Calculations on ZrO2:La (Pca2₁, 6.25% cation-site substitution, 1.56% of O sites vacant for charge balance) (cell and ions relaxed to zero stress, single Zr30La2O63 SQS cell) with r2SCAN+rVV10 yield an average Bader charge per La atom of 2.14 e, an average Bader charge per Zr atom of 2.68 e and an average Bader charge per O atom of -1.35 e.
With r2SCAN+rVV10, we obtain for polar orthorhombic (Pca21) Hf0.5Zr0.5O2 with La on 6.25% of the cation sites and compensating vacancies on 1.56% of the O sites (clamped to the polar phase's (001) plane at +3% biaxial strain, in its own lowest orientation, one quasi-random Hf15Zr15La2O63 cell) an average Bader charge per La atom of 2.15 e, an average Bader charge per Hf atom of 2.73 e, an average Bader charge per Zr atom of 2.68 e and an average Bader charge per O atom of -1.36 e.
With r2SCAN+rVV10, we obtain for monoclinic (P21/c) ZrO2 with La on 6.25% of the cation sites, Ti on 3.12% of the cation sites and compensating vacancies on 1.56% of the O sites (stress-free, one quasi-random Zr29La2TiO63 cell) an average Bader charge per La atom of 2.15 e, an average Bader charge per Zr atom of 2.68 e, an average Bader charge per Ti atom of 2.31 e and an average Bader charge per O atom of -1.34 e.
With r2SCAN+rVV10, we obtain for HfO2 with the monoclinic P21/c structure and dual cation substitution by La (6.25%) and Ta (6.25%) (in-plane cell vectors of the polar phase's (001) plane scaled by +2% biaxial strain, own orientation of lowest energy, one special quasi-random Hf28La2Ta2O64 cell) an average Bader charge per La atom of 2.14 e, an average Bader charge per Hf atom of 2.72 e, an average Bader charge per Ta atom of 3.03 e and an average Bader charge per O atom of -1.35 e.